Simulation summary

Calculations on Mg5Hg2S6Se (space group Imm2) with DFT-r2SCAN yield a mean atomic volume of 24.1 A^3/atom.
Calculations on monoclinic Zn$_3$HgS$_4$ (space group No. 8) with DFT-HSE06 yield a mean bond length at the S site for 4-fold coordination of 2.406 Å.
With DFT-r2SCAN, we obtain for B20 RuGe (space group No. 198) (+1% uniaxial strain along [110]) (remark: without LO-TO splitting) a highest-frequency Γ mode without LO–TO splitting of 300 cm^-1.
Calculations on monoclinic InKCs$_2$Br$_2$Cl$_2$ (space group No. 10) with DFT (LDA) yield a mean atomic volume of 35.5 A^3/atom.